Calculated properties

At the r2SCAN+rVV10 level, SrLaCuTe2Se (Cmcm, #63) shows an electrons per atom (filled shells, La 5d) of 2.0, an electrons per atom (filled shells, La 4f) of 0.2, a band centre from the valence band top (filled shells, La 4f) of -1.33 eV, an electrons per atom (filled shells, Cu 3d) of 9.8, a band centre from the valence band top (filled shells, Cu 3d) of -1.86 eV and an electrons per atom (filled shells, Te 5s) of 1.8.

According to r2SCAN+rVV10, CsRbHg2Cl6 (C2/c, #15) has an electrons per atom (filled shells, Cl 3p) of 5.6 and a band centre from the valence band top (filled shells, Cl 3p) of -1.15 eV.

At the r2SCAN level, RbTl2ScF6 (P21/c, #14) shows an electrons per atom (filled shells, Sc 3d) of 1.0, a band centre from the valence band top (filled shells, Sc 3d) of -2.89 eV, an electrons per atom (filled shells, F 2p) of 5.6 and a band centre from the valence band top (filled shells, F 2p) of -2.18 eV.

According to r2SCAN, La3Ga (Pm-3m) has an electrons per atom (filled shells, Ga 4p) of 2.1 and a band centre from the Fermi level (filled shells, Ga 4p) of -1.21 eV.